According to HISS, an Al vacancy near the interface of a SiO<sub>2</sub> layer on the polar faces of Al<sub>0.25</sub>Ga<sub>0.75</sub>N (5.8 Å into the Al0.25Ga0.75N from interface 1, the metal face, (0001), of Al0.25Ga0.75N against SiO2, at a site bonded to 4 N) (remark: one site in one model; a metastable level in HSE06; a broken-symmetry spin state; the same calculation in HSE06 missed its lab check) has a (+1/0) charge transition level above the VBM of Al<sub>0.25</sub>Ga<sub>0.75</sub>N of 1.45 eV.
According to HISS, a Ga vacancy with added H near the interface of Si<sub>3</sub>N<sub>4</sub> on the polar faces of Al<sub>0.25</sub>Ga<sub>0.75</sub>N (3.2 Å into the Al0.25Ga0.75N from interface 1, the metal face, (0001), of Al0.25Ga0.75N against Si3N4) (remark: one site in one model; the same calculation in HSE06 missed its lab check) has a (0/-1) charge transition level above the VBM of Al<sub>0.25</sub>Ga<sub>0.75</sub>N of 1.98 eV and a (-1/-2) charge transition level above the VBM of Al<sub>0.25</sub>Ga<sub>0.75</sub>N of 2.41 eV.